Calculated properties

Crystal & System & Method & Remark & ²H C_Q [MHz] & Asymmetry parameter of the nuclear quadrupole interaction \\
\hline
amorphous GaZnO_x (Ga/Zn = 1/1) & H atom (neighbours Zn at 1.71 Å (which has 3 O), Zn at 1.77 Å (3 O); nearest O at 2.50 and 2.92 Å) at an O vacancy holding two H (charge 0; as two H on metals; the missing O was bonded to 1 Ga and 2 Zn; nearest metals Ga at 1.8 Å, Zn at 2.0 Å, Zn at 2.1 Å, Zn at 2.8 Å and Zn at 3.7 Å) & r²SCAN & such values missed their lab check, which had only other elements; a learned potential made the glass & -0.037 & 0.83 \\
Ga₂O₃ in the amorphous phase & H atom (neighbours Ga at 1.52 Å (which has 3 O); nearest O at 2.44 and 2.44 Å) at an O vacancy holding two H (charge 0; as two H on metals; the missing O was bonded to 3 Ga; nearest metals Ga at 1.9 Å, Ga at 2.2 Å, Ga at 2.6 Å, Ga at 2.7 Å and Ga at 2.9 Å) & HSE06 on r²SCAN geometries & such values missed their lab check, which had only other elements; a learned potential made the glass & 0.093 & 0.10 \\